PBEsol ΔSCF on r²SCAN+rVV10 geometries run on bare monoclinic HfO2(001), surface Hf atom (bonded to 6 O, and to O of the adsorbate; 1.2 Å below the adsorbate-free surface's top heavy atom) beside intact adsorbed CoCp(CO)2, coverage 0.95 per nm² (remark: its lab check passed, but had no case like this; the surface is metastable, as it has a lower form; a bond of the surface opens; less sure, as electrons probably drifted into a level that the hole pulls down; less sure for a transition metal in a compound) finished: Hf 4f7/2 chemical shift referenced to the substrate's own Hf 4f7/2 line = -0.10 eV